We ran r²SCAN on V_O + 2 H near the a-Hf0.5Zr0.5O2/a-SiO2 interface (1.2 Å from interface 1 on the amorphous Hf0.5Zr0.5O2 side) (remark: one site in one model; this method missed its lab check) and found that its O-H bond length (charge state +2) is 1.004 Å, its harmonic O-H stretch wavenumber (charge state +2) is 2947 cm-1, its anharmonic O-H stretch wavenumber (charge state +2) is 2502 cm-1, its harmonic O-D stretch wavenumber (charge state +2) is 2145 cm-1 and its anharmonic O-D stretch wavenumber (charge state +2) is 1918 cm-1. When a Zn atom (bonded to 4 O; 3.71 Å from the defect) at an O vacancy holding one H (charge +1; as H on metal; the missing O was bonded to 2 Ga and 1 Zn; nearest metals Ga at 1.9 Å, Ga at 1.9 Å, Zn at 2.3 Å, Zn at 3.6 Å and Zn at 3.7 Å) in amorphous In-Ga-Zn oxide (In:Ga:Zn = 1:4:1) is calculated with r²SCAN (remark: such values missed their lab check; a learned potential made the glass; the sign means little, as η is near 1), the quadrupole coupling C_Q of ⁶⁷Zn is -17.5 MHz and the field-gradient asymmetry η is 0.91. We ran LDA on PBEsol geometries on randomly placed Ga atoms on Al sites in Al3Sc (Pm-3m) (25.0 per 100 lattice sites, or 33% of the Al sites) and found that its density of states at the Fermi level is 0.36 states/(eV atom). When gaseous GeH3(OSiMe3) (name: (trimethylsiloxy)germane) is calculated with binary-encounter-Bethe (BEB) theory on G0W0 levels//ωB97X-D3(BJ) (remark: not checked against measurements), the electron energy at the peak of the ionization cross section is 70 eV. We ran optB86b-vdW on r2SCAN geometries on beryllium impurity atoms dissolved in hexagonal osmium (Os) (P6_3/mmc, hexagonal) (remark: the same calculation in r2SCAN missed its lab check on differences between solutes) and found that its equilibrium activation energy of diffusion by vacancies, from its most stable site is 5.35 eV. When a Sr-on-In substitution (SrIn) in zinc-blende indium phosphide (-1 charge state, excluding phonon scattering by free carriers) is calculated with HSE06 (partly with r2SCAN force constants) + T-matrix and Boltzmann transport (remark: the same calculation in r2SCAN missed its lab check on dopants that give free carriers; the defect's scattering is probably a little low), the lattice thermal conductivity at 300 K (1e17 defects/cm³) is 70.1 W/(m K), the lattice thermal conductivity at 300 K (1e18 defects/cm³) is 61.8 W/(m K), the lattice thermal conductivity at 300 K (1e19 defects/cm³) is 43.5 W/(m K), the lattice thermal conductivity at 300 K (1e20 defects/cm³) is 23.9 W/(m K) and the lattice thermal conductivity at 300 K (1e21 defects/cm³) is 10.1 W/(m K). We ran r²SCAN on an unsupported nanowire of diameter 1.25 nm with its axis along [0001], made of trigonal Pd2Al3 (P-3m1, trigonal) (40-atom Al24Pd16 repeat unit, axial transport at 300 K, atomic-sphere projection) and found that its share of the ballistic conductance (on the undercoordinated atoms) is 62.0 %. We ran binary-encounter-Bethe (BEB) theory on G0W0 levels//ωB97X-D3(BJ) on gaseous Mo(C6H6)(CO)3 (name: (benzene)tricarbonylmolybdenum) (remark: not checked against measurements) and found that its peak total electron-impact ionization cross section is 29.8 Å² and its electron energy at the peak of the ionization cross section is 77 eV. We ran HSE on a single added water, H₂O or 2OH, in amorphous In–Ga–O (In:Ga = 1:5 at.) (mean over sites next to voids, E_F = E_CBM, referenced to gas-phase water) (remark: a learned potential made the glass; not checked against measurements, and a related check on crystals missed; without dispersion) and found that its formation energy (charge 0, as two hydroxyls) is -0.69 eV and its formation energy (charge 0, as a whole molecule) is -0.31 eV. We ran r²SCAN on a regular Si-Si bond with added 2 F near the interface of SiO2 on Si0.75Ge0.25(001) strained to Si (z = 1.5 Å into Si0.75Ge0.25, with z = 0 at interface 1) (remark: one site in one model; includes a wider rearrangement of the stack; its depth differs with its charge; not checked against measurements) and found that its passivation reaction energy (negative if exothermic) exchanging atoms with F2 molecules (Fermi level at mid-gap of Si0.75Ge0.25) is -7.68 eV and its passivation reaction energy (negative if exothermic) from 2 HF, releasing H2 (Fermi level at mid-gap of Si0.75Ge0.25) is -2.05 eV. We ran DD-r2SCAN on a C-on-Al substitution (CAl) in alpha-alumina (R-3c, rhombohedral) (total magnetic moment 0 μB for q = -1 and 1 μB for q = -2, metastable configuration at q = -1) (remark: it has rearranged away from the named sites; one charge is never the lowest (negative U); such values missed their lab check) and found that its relaxation energy (charge -1, from the geometry of charge -2) is 2.94 eV and its relaxation energy (charge -2, from the geometry of charge -1) is 2.18 eV. We ran r2SCAN on r2SCAN+rVV10 geometries on a Sn atom (bonded to 4 N, and to 2 O of the surface) of intact adsorbed Sn(NMe2)4 on clean m-HfO2(-111) (adsorption density 0.76 nm⁻²) and found that its Bader charge of Sn (ground state) is 2.26 e, its Bader charge of Sn (with the core hole, counting its charge) is 2.47 e and its adsorbate's gain of Bader electrons with the core hole (which overstates the charge transfer) is 0.26. We ran ωB97M-V//ωB97X-D3(BJ) on the gas-phase dissociation MnCp(CO)(OH2) → Mn(CO)(OH2) + Cp (remark: not checked against measurements; a ground state's spin is unsure; spin-contaminated) and found that its bond dissociation energy at 0 K is 3.36 eV. When the gas-phase dissociative ionization e⁻ + Zr(NHMe)(NMe2)3 → Zr(NMe2)3⁺ + NHMe + 2 e⁻ is calculated with r2SCAN-D4//ωB97X-D3(BJ) (remark: not checked against measurements), the thermochemical threshold energy at 0 K is 8.87 eV. When migration of the S interstitial in 3C-gallium phosphide (path: the lowest for long-range travel, charge 0) is calculated with HSE (remark: not checked against measurements), the lowest principal value of the saddle's elastic dipole less the ground state's orientation average (positive if it expands the crystal) is -5.8 eV, the middle principal value of the saddle's elastic dipole less the ground state's orientation average (positive if it expands the crystal) is 4.5 eV and the highest principal value of the saddle's elastic dipole less the ground state's orientation average (positive if it expands the crystal) is 5.6 eV. We ran RPBE on rescaled r2SCAN geometries on a freestanding 1.66 nm (101) film of orthorhombic iridium monosilicide (IrSi) (Pnma, orthorhombic) (atomic layers: 24, termination: Ir on Si (both faces), unrelaxed first interlayer spacing: 0.21 Å, temperature: 300 K, current direction: [10-1]) (remark: not checked against measurements; functionals differ widely on its moments) and found that its ballistic conductance per width is 5.04 G₀/nm, its ballistic conductance per cross-sectional area is 0.233 ×10¹⁵ S/m², its ratio to the bulk's ballistic conductance per area is 0.872 and its ratio to the bulk's conductivity (at the same constant relaxation time) is 0.719.